* Y2HfGeO7 (space group Cm, no. 8): LAK electron band mass 0.47 m₀
* ordered Ga1.5Al0.5O3 (space group R32, no. 155), on the lattice of In3AlO6: DFT (PBEsol) electron band mass 0.15 m₀
* ordered Ca0.5Sr0.5SnO3 (space group P4/mmm, no. 123), at 1.5 GPa: AM05 electron band mass 0.18 m₀
* MgCd2Hg3S6 (space group P3m1, no. 156): r2SCAN meta-GGA electron band mass 0.09 m₀
* Mo2WS5Se (space group P3m1, no. 156): DFT-LDA electron band mass 0.57 m₀
* CsLaNb2O7 (space group P4/mmm, no. 123), -1% uniaxial strain along [100]: r2SCAN meta-GGA electron band mass 0.55 m₀
* Sc2LuAlO6 (space group P-6m2, no. 187), -1.5% uniaxial strain along [0001]: DFT (PBEsol) electron band mass 0.60 m₀
* ordered Rb0.5Li0.5TaO3 (space group Amm2, no. 38), -3% biaxial strain in the (001) plane: DFT (PBE) electron band mass 0.52 m₀
* Cd3S2Se (space group Cm), -2.25% biaxial strain in the (100) plane, other dimensions held: DFT-LDA electron band mass 0.09 m₀
* ordered Ga0.5In1.5O3 (space group R3, no. 146): DFT (PBEsol) electron band mass 0.16 m₀
* ZrSi3C4 (space group P3m1, no. 156): GFN1-xTB (tight binding) electron band mass 1.46 m₀
* ordered Sr0.5Ca0.5O (space group Pnma, no. 62): r²SCAN+D3(BJ) electron band mass 0.61 m₀
* B3N2As (space group P-6m2): r²SCAN+rVV10 (remark: doubtful: the gap is so narrow that the bands may be inverted) electron band mass 0.13 m₀
* La2Ag2Hf3O10 (space group I4/mmm), on the lattice of La2Ag2Ti3O10: PBE+U electron band mass 0.63 m₀
* ordered Li3OCl0.5Br0.5 (space group P4/mmm, no. 123): DFT-LDA (remark: doubtful) electron band mass 0.40 m₀
* SrBiSe2F, sheet: LAK electron band mass 0.14 m₀